Computed values

Sc4Ga2O in I4/mmm was studied in DFT-r2SCAN, where its density ρ equals 4.31 g/cm^3, its energy relative to the most stable decomposition products equals 41 meV/atom, its energy of cohesion equals 4.86 eV atom⁻¹ and its total DOS at the Fermi energy equals 0.21 per eV per atom.
Within DFT-r2SCAN, Hf3 N4 Ti1 in R-3m, rhombohedral is found to have a density ρ of 11.95 g/cm^3, an energy relative to the most stable decomposition products of 43 meV/atom, an energy of cohesion of 7.25 eV atom⁻¹ and a total DOS at the Fermi energy of 0.32 per eV per atom.
Within DFT-r2SCAN, In3 Lu3 Pd2 in P-62m, hexagonal is found to have a density ρ of 10.18 g/cm^3, an energy relative to the most stable decomposition products of 13 meV/atom, an energy of cohesion of 4.33 eV atom⁻¹ and a total DOS at the Fermi energy of 0.50 per eV per atom.
PbBiVO5 in P-1 was studied in DFT-r2SCAN, where its density ρ equals 7.03 g/cm^3, its energy relative to the most stable decomposition products equals -9 meV/atom and its energy of cohesion equals 4.94 eV atom⁻¹.
Au4 Cr1 in I4/m, tetragonal was studied in DFT-r2SCAN, where its density ρ equals 16.35 g/cm^3, its energy relative to the most stable decomposition products equals -5 meV/atom, its energy of cohesion equals 3.52 eV atom⁻¹ and its total DOS at the Fermi energy equals 0.25 per eV per atom.
P1 Sb1 Ti2 in P63/mmc, hexagonal was studied in DFT-r2SCAN, where its density ρ equals 5.72 g/cm^3, its energy relative to the most stable decomposition products equals -62 meV/atom, its energy of cohesion equals 4.84 eV atom⁻¹ and its total DOS at the Fermi energy equals 0.35 per eV per atom.
MgSc2O4 in Pnma was studied in DFT-r2SCAN, where its density ρ equals 3.64 g/cm^3, its energy relative to the most stable decomposition products equals 127 meV/atom and its energy of cohesion equals 6.50 eV atom⁻¹.
Within r²SCAN+rVV10, La2ZnBi4 in P-4m2 is found to have a density ρ of 9.20 g/cm^3, an energy relative to the most stable decomposition products of -8 meV/atom, an energy of cohesion of 3.68 eV atom⁻¹ and a total DOS at the Fermi energy of 0.32 per eV per atom.
Within DFT-r2SCAN, Bi2 O7 Ti2 in Fd-3m, cubic is found to have a density ρ of 7.56 g/cm^3, an energy relative to the most stable decomposition products of 56 meV/atom and an energy of cohesion of 5.45 eV atom⁻¹.
Si1 V1 in P213, cubic was studied in DFT-r2SCAN, where its density ρ equals 5.02 g/cm^3, its energy relative to the most stable decomposition products equals 104 meV/atom, its energy of cohesion equals 5.12 eV atom⁻¹ and its total DOS at the Fermi energy equals 0.42 per eV per atom.
Al3 Fe3 Mn2 in Immm, orthorhombic was studied in DFT-r2SCAN, where its density ρ equals 5.66 g/cm^3, its energy relative to the most stable decomposition products equals 63 meV/atom, its energy of cohesion equals 4.10 eV atom⁻¹ and its total DOS at the Fermi energy equals 0.48 per eV per atom.
Li2 Sr1 Zn4 in I4/mmm, tetragonal was studied in DFT-r2SCAN, where its density ρ equals 4.64 g/cm^3, its energy relative to the most stable decomposition products equals 33 meV/atom, its energy of cohesion equals 1.74 eV atom⁻¹ and its total DOS at the Fermi energy equals 0.36 per eV per atom.
N5 Sc1 Ti4 in C2/m, monoclinic was studied in DFT-r2SCAN, where its density ρ equals 5.19 g/cm^3, its energy relative to the most stable decomposition products equals 6 meV/atom, its energy of cohesion equals 6.66 eV atom⁻¹ and its total DOS at the Fermi energy equals 0.35 per eV per atom.
Al6 O15 Y4 in C2/c, monoclinic was studied in DFT-r2SCAN, where its density ρ equals 4.09 g/cm^3, its energy relative to the most stable decomposition products equals 172 meV/atom and its energy of cohesion equals 6.64 eV atom⁻¹.
Within DFT-r2SCAN, B2 Ru5 Si1 Zr2 in P4/mbm, tetragonal is found to have a density ρ of 9.38 g/cm^3, an energy relative to the most stable decomposition products of -108 meV/atom, an energy of cohesion of 6.76 eV atom⁻¹ and a total DOS at the Fermi energy of 0.35 per eV per atom.
Al5 Rh4 Ta1 in P4/mmm, tetragonal was studied in DFT-r2SCAN, where its density ρ equals 8.71 g/cm^3, its energy relative to the most stable decomposition products equals 20 meV/atom, its energy of cohesion equals 5.75 eV atom⁻¹ and its total DOS at the Fermi energy equals 0.27 per eV per atom.